DD-r2SCANH predicts that MgHfIrTl in F-43m has a calculated band gap of 1.03 eV.
PBEsol gives Mo4Pd in Fmmm a volume of 15.1 Å³ per atom.
HSE06 gives CaSr3S4 in Cmmm an energy of formation of -2.32 eV per atom.
MACE-MPA-0 (machine-learned potential) gives Sr2CuO4 in I4/mmm a volume of 13.6 Å³ per atom.